First-principles data

Crystal & Space group & System & Method & Remark & Result \\
\hline
orthorhombic Ba2SeTe(0 0 1) surface & Pmmn, #59 & film thickness 9.6 Å & r2SCAN & - & electron affinity χ 2.42 eV \\
W2Mo2RuRhCo10 & Imm2 & - & vdW-DF2 & doubtful: it includes the strain energy of another functional's geometry & E_mix (ref. WMoRhCo5 and WMoRuCo5, both Amm2) 0.574 meV/atom \\
La4AuAg2Ga & R-3m & (11-20) surface, 7.9 Å film & PBEsol & - & work function φ 3.16 eV \\
rhombohedral Sc5Al3N8 & R-3m, #166 & substitutional C impurity at the N site (site 3 of 4), with 12.5% carbon & r2SCAN & - & unit-cell edge length a 3.073 angstrom; unit-cell edge length c 60.80 angstrom; average distance from the impurity site to the 6 nearest atoms 2.304 angstrom; relative change in mean atomic volume 1.499 % \\
wurtzite MgSe & P63mc & Hf substituting for Mg, 1 in 24 & AM05 & doubtful: the moment doesn't fit the electron count, so bands are partly filled on this k-mesh & total magnetization of the cell 1.745 μ_B; highest spin magnetic moment among all atomic sites 0.987 μ_B \\
Fe5Pd & P2/m & - & MACE-MPA-0 (machine-learned potential) & - & GH 74.01 GPa; Hill Young's modulus EH 194.9 GPa; Poisson's ratio νH in the Hill approximation 0.317; speed of sound (longitudinal, polycrystalline) 5.713 km s⁻¹; speed of sound (shear waves, polycrystal) 2.959 km s⁻¹; Debye temperature from elastic constants 423.5 K \\
D019 Ti3In & P63/mmc, #194 & - & HISS & - & DOS within ~0.4 eV of EF 0.667 states/eV per atom \\
monoclinic AgPb2ClBr4 & C2/m, #12 & substitutional In impurity at the Pb site, sublattice concentration 1/6 & PBEsol & - & total magnetization of the cell 0.995 μ_B; highest spin magnetic moment among all atomic sites 0.313 μ_B \\
NbRh2Al3 & P4/mmm & Zn substituting for Al (8-fold site), 1 in 12 & HSE06 & - & substitution energy 1.04 eV \\
tetragonal TaWSi4(1 1 0) surface & P4/mmm, #123 & film thickness 9.1 Å & HSE06 & - & theoretical energy gap 0.00 eV \\
orthorhombic MnCu6Ga & Amm2, #38 & - & PBEsol & - & unit-cell edge length a 4.212 angstrom; cell parameter along the b axis 5.115 angstrom; unit-cell edge length c 8.878 angstrom \\
monoclinic Y3Pd8Au & Cm, #8 & - & PBEsol & - & DOS within ~0.4 eV of EF 0.500 states/eV per atom \\
Ge2SeTe & - & Li substituting for Ge (3-fold site) in a sheet, 5.56% Li & PBEsol & - & thickness t measured between outermost atomic centres 3.064 angstrom; average distance from the impurity site to the 3 nearest atoms 2.719 angstrom; ΔA_atom/A_atom -1.322 % \\
K2NiF6 & Fm-3m & (110) surface, 11.4 Å film & r2SCAN+rVV10 & - & specific surface energy 0.34 J/m^2 \\
trigonal Nb2W2STe7 & P3m1, #156 & neutral interstitial Li atom, 36-site supercell, all Δμ = 0 relative to the elemental phases & r2SCAN+rVV10 & - & formation energy -1.39 eV \\
TaVW4Mo2 & P-4m2 & - & PBEsol & - & DOS within ~0.4 eV of EF 0.453 states/eV per atom \\